Calculated properties

Cr₄MgCoO₈ (space group F-43m); DFT (r2SCAN) (remark: not the ground state); theoretical density: 4.771 g cm⁻³; ⟨dNN⟩: 1.978 Å; unit-cell edge length a: 8.357 Å; avg. NN distance at the Mg site (4 neighbors): 1.972 Å
W₂S₃Se (space group P-6m2); rev-vdW-DF2; theoretical density: 8.071 g cm⁻³; ⟨dNN⟩: 2.439 Å; unit-cell edge length a: 3.202 Å; cell parameter along the c axis: 25.15 Å; avg. NN distance at the W site (6 neighbors): 2.449 Å